Computed values

Q: What does r²SCAN+rVV10 give for a free-standing (100) slab of polar orthorhombic (Pca21) ZrO2 with 6 cation layers (polar c axis, 1×2 surface cell (51 Å²), unpassivated, 2 Y_Zr + 1 V_O per cell, Y in the subsurface (second) cation layer) (remark: not checked against measurements; the doped film is only metastable)?
A: The mean effective coordination number (ECoN) of Y is 5.85, the average bond length d_avg at the Y site is 2.237 angstrom, the ⟨q_Bader⟩ of Y is 2.21 e, the shortest Y–Y distance is 3.72 angstrom, the shortest Y–vacancy distance d(Y–V_O) is 2.02 angstrom and the mean change in the vectors of bonds distant from the dopant sites is 0.02 angstrom.

Task: estimate the r²SCAN+rVV10 result for a free-standing (001) slab of polar orthorhombic (Pca21) Hf0.5Zr0.5O2 with 6 cation layers (polar axis c, Hf and Zr in alternate planes, 1×2 cell, with 2 × (OH⁻ added on the positive face and H⁺ added on the negative face), doped with 2 Y for Hf and 1 O vacancy per 53 Å² cell, dopants in the outermost cation layer at the polarization's negative face) (remark: not checked against measurements).
Answer: mean effective coordination number (ECoN) of Y 5.4, average bond length d_avg at the Y site 2.246 angstrom, ⟨q_Bader⟩ of Y 2.23 e, shortest Y–Y distance 3.46 angstrom, shortest Y–vacancy distance d(Y–V_O) 2.23 angstrom and mean change in the vectors of bonds distant from the dopant sites 0.01 angstrom

Q: What does r²SCAN+rVV10 give for an M-phase (P21/c) HfO2 (-111) film with 6 layers of metal ions and vacuum on both sides (bare, doped with 1 Y for Hf and 1 interstitial H per 44 Å² cell, dopants in the outermost cation layer) (remark: not checked against measurements)?
A: The mean effective coordination number (ECoN) of Y is 5.8, the average bond length d_avg at the Y site is 2.272 angstrom, the ⟨q_Bader⟩ of Y is 2.24 e, the shortest d(Y–H) is 3.42 angstrom and the mean change in the vectors of bonds distant from the dopant sites is 0.00 angstrom.